First-principles data

Q: What does DFT-PBEsol give for monoclinic In<sub>2</sub>TeSe<sub>2</sub> (Cc, No. 9)?
A: The magnetic moment per atom is 0.0 μ_B/atom.

Task: estimate the DFT-r2SCAN result for orthorhombic SrCu<sub>2</sub> (Imma, No. 74).
Answer: magnetic moment per atom 0.0 μ_B/atom

Q: What does rev-vdW-DF2 give for trigonal Pb<sub>2</sub>GaI<sub>5</sub> (P3m1, No. 156)?
A: The magnetic moment per atom is 0.0 μ_B/atom.

Q: What does DFT-r2SCAN give for Th2PbBi (R-3m)?
A: The magnetic moment per atom is 0.0 μ_B/atom.

Task: estimate the r2SCAN+rVV10 result for hexagonal BiRe<sub>3</sub>O<sub>12</sub> (P6<sub>3</sub>/m, No. 176).
Answer: magnetic moment per atom 0.0 μ_B/atom

Task: estimate the r2SCAN+rVV10 result for orthorhombic BaFe<sub>2</sub>S<sub>4</sub> (Imm2, No. 44).
Answer: magnetic moment per atom 0.0 μ_B/atom

Task: estimate the DFT-r2SCAN result for trigonal NaVMoO<sub>6</sub> (P3, No. 143).
Answer: magnetic moment per atom 0.0 μ_B/atom

Task: estimate the optB86b-vdW result for cubic La<sub>2</sub>IrAs (Fm-3m, No. 225).
Answer: magnetic moment per atom 0.0 μ_B/atom

Task: estimate the r2SCAN+rVV10 result for tetragonal RbNaSe (P4/nmm, No. 129).
Answer: magnetic moment per atom 0.0 μ_B/atom

Task: estimate the r2SCAN+rVV10 result for cubic Li<sub>2</sub>TlSb (Fm-3m, No. 225).
Answer: magnetic moment per atom 0.0 μ_B/atom

Q: What does r2SCAN+rVV10 give for NaOH·2H2O (Amm2)?
A: The magnetic moment per atom is 0.0 μ_B/atom.

Task: estimate the DFT-r2SCAN result for tetragonal GaGe<sub>3</sub>Si<sub>6</sub> (I-4m2, No. 119).
Answer: magnetic moment per atom 0.0 μ_B/atom